{"compound": "Ti", "space_group": "P63/mmc", "system": "W on Ti's site at the top of the slip by 1/3[-12-10] on (10-10)", "method": "r²SCAN", "remark": "this method probably overstates the magnetism", "magnetic moment of W (on the site nearest the fault plane) [μB]": 0.13, "magnetic moment of W (far from the fault) [μB]": 0.00}